First-principles data

HSE06 predicts that TiMnPt₂ (I4/mmm) has a near-Fermi-level density of states (DOS, window half-width ≈ 0.2 eV) of 0.289 states/eV per atom, a spin polarization ratio near the Fermi energy of -3.62 % and a maximum local spin moment of 4.358 μ_B.
PBEsol gives KAgTiF₆ (P312) (remark: without LO-TO splitting) a maximum zone-center phonon frequency (no LO-TO splitting) of 575 cm^-1.
HSE06 predicts that BaSrCuSb₂ (Cmc2₁) has a near-Fermi-level density of states (DOS, window half-width ≈ 0.2 eV) of 0.510 states/eV per atom.
rev-vdW-DF2 gives PbBr₃ (C2/m) a volume of 34.8 Å³/atom.
MS0 predicts that BaInAlGe2 (P3m1) has a near-Fermi-level density of states (DOS, window half-width ≈ 0.2 eV) of 0.089 states/eV per atom.
r2SCAN predicts that ZrSiN₂O (Cc) has a θD^el of 507.8 K.
HSE06 gives Cs4Li4Te3S (I4mm) a calculated energy gap of 3.05 eV.
RPA@r2SCAN gives MoPtNi₂ (I4/mmm) an E − E(I4̄m2) of 56.09 meV atom⁻¹.